## Cd2MgZnS3Te (space group Pm)
DFT (PBEsol) results
Zn–neighbour distance averaged over the 4 closest atoms: 2.458 angstrom
Mg–neighbour distance averaged over the 4 closest atoms: 2.550 angstrom

## trigonal ordered SnSe1.75S0.25 (space group P3m1)
rVV10 results
remark: doubtful: the gap is so narrow that the bands may be inverted
direction-averaged hole mass mh (harmonic mean): 0.580 m0